First-principles data

With r2SCAN with HSE06 band edges, we obtain for NbKS₂ (P6₃/mmc) a p type limit above valence band of -3.21 eV and a n type limit below conduction band of 1.51 eV.
Calculations on Ge₄TeSe₃ (R3m) with r2SCAN+rVV10 with HSE06 band edges yield a p type limit above valence band of -0.70 eV.
Calculations on ZnHg₂Te₃ (Cc) with r2SCAN+rVV10 with HSE06 band edges yield a p type limit above valence band of -0.44 eV and a n type limit below conduction band of -0.20 eV.
With r2SCAN with HSE06 band edges, we obtain for orthorhombic copper cadmium germanium selenide a p type limit above valence band of 0.11 eV and a n type limit below conduction band of 0.25 eV.
With r2SCAN with HSE06 band edges, we obtain for ZnGa2GeN4 (I-42m) a p type limit above valence band of 1.76 eV and a n type limit below conduction band of 0.28 eV.
With r2SCAN+rVV10 with HSE06 band edges, we obtain for Tl₂SiS₃ (P-1) a p type limit above valence band of -0.03 eV.
Calculations on zircon-type holmium arsenate with r2SCAN with HSE06 band edges (remark: only lower bounds) yield a p type limit above valence band of 1.14 eV and a n type limit below conduction band of 0.56 eV.
Calculations on stannite copper cadmium tin sulfide (I-42m) with r2SCAN with HSE06 band edges yield a p type limit above valence band of 0.20 eV and a n type limit below conduction band of 0.22 eV.